Crystal  Symmetry  Case  Method  Remark  Result
LaRu2Ga2  I4/mmm  Pt substituting for Ru, 1 in 10  r²SCAN  -  DOS within ~0.4 eV of E_F 0.635 states/eV per atom
monoclinic NiAl8Fe3Zr6  C2  dopants close together  HSE06  not the ground state  DOS within ~0.4 eV of E_F 0.493 states/eV per atom; spin polarisation near the Fermi level 18.25 %; total magnetization of the cell 10.3 Bohr magnetons; highest spin moment of any atom 3.154 Bohr magnetons
orthorhombic IrMo2VZr2  Cmcm  -  vdW-DF-C09  -  theoretical bandgap energy 0.00 eV
orthorhombic Cd2SeTe  Pmc2_1  S atom occupying a Se lattice site, 1 of 8 replaced  LDA  doubtful: it includes the strain energy of another functional's geometry  energy of substitution -0.22 eV
hexagonal Sn2Ga3NiY3(10-10)  P-62m  d_slab = 6.2 Å  PBEsol  -  DOS within ~0.2 eV of E_F 0.554 states/eV per atom
monoclinic Au2Sr2Sb  C2/m  -  PBEsol  doubtful: it relaxed to a cell whose proportions differ from the given one's by over 8%  DOS within ~0.4 eV of E_F 0.491 states/eV per atom
θ-CuAl2  I4/mcm  neutral vacancy on the Cu sublattice, 24-atom simulation cell  PBEsol  -  DOS within ~0.4 eV of E_F 0.365 states/eV per atom
In5AlN3P3  P3m1  neutral F interstitial, 36-atom cell, from the pure elements  r²SCAN  -  formation energy -2.04 eV